DFT results

A free-standing 1.09 nm diameter [100] nanowire of NiSi (Pnma) (40 atoms per repeat, as Ni20Si20) was studied in PBEsol on rescaled r2SCAN geometries (remark: this method missed its lab check on elements' work functions; partly reconstructed from the ideal cut), where its work function equals 4.74 eV.

Within RPBE, the bcc Mo(110) / 7.2 Cl atoms per nm² / hcp Ru(0001) junction (listed from the bottom up, matched at 14:15 surface cells, strained by up to 1.4%, each crystal's close-packed rows turned from the last one's by 11°) (remark: the same calculation in r2SCAN missed its lab check; an idealized interface; a lower structure may exist) is found to have a lowest work of separation over all cuts of 1.40 J m⁻².

Within r2SCAN + T-matrix and Boltzmann transport, a selenium-for-oxygen substitution (Se_O) in monoclinic Ga2O3 (threefold (two octahedral Ga neighbors) O site, neutral, 1e20 defects/cm³, averaged over directions) (remark: this method missed its lab check; probably a little high, from the phonon mesh) is found to have a relative lowering of the 300 K lattice thermal conductivity of 13 % and a defect contribution to the thermal resistivity at 300 K of 8.0 m K/kW.

the gas-phase dissociative electron attachment e⁻ + WO(NH2)2 → W(NH2)2 + O⁻ was studied in PBE0-D3(BJ)//ωB97X-D3(BJ) (remark: not checked against measurements; a ground state's spin is unsure), where its thermochemical threshold at 0 K equals 6.36 eV.